DFT results

amorphous Ga-Zn mixed oxide with a molar Ga-to-Zn ratio of 2:1, O atom (bonded to 2 Ga and 1 Zn; 3.38 Å from the defect) at interstitial H (charge -1; as H on metal; nearest metals Ga at 1.5 Å, Ga at 3.3 Å, Zn at 3.3 Å, Ga at 3.3 Å and Ga at 3.4 Å)
functional: r2SCAN
remark: such values missed their lab check; a learned potential made the glass; usually not the lowest form at this charge; includes a lasting rearrangement of the glass
¹⁷O quadrupole coupling constant (C_Q): 5.63 MHz
EFG asymmetry parameter η: 0.42